* Mn2SrO3 (P-3m1): r2SCAN+U, Reuss's bound at 300 K r2SCAN+U Reuss bulk modulus B_R at 300 K 123.5 GPa
* AlCaSi (Pnma), (001) surface: DFT (r2SCAN) surface energy γ 0.57 J/m²
* CrGe2 (I4/mmm): DFT (r2SCAN) enthalpy of formation 0.21 eV atom⁻¹
* ordered Mg0.5Zn0.5F2 (Cmmm): DFT (r2SCAN) density 4.09 g/cc, energy relative to competing phases 2 meV/atom, cohesive energy per atom 4.33 eV atom⁻¹
* MnNiBiTlO6 (Pc): r2SCAN+U mean atomic volume 11.3 Å³ per atom
* LiWSbO6 (Pbcn): DFT (r2SCAN) mean atomic volume 11.1 Å³ per atom
* Mg4MnO5 (R-3m): r2SCAN+U mean atomic volume 9.6 Å³ per atom
* PtBa4Sb2 (I-42d), (100) surface: r2SCAN+rVV10 surface energy γ 0.58 J/m²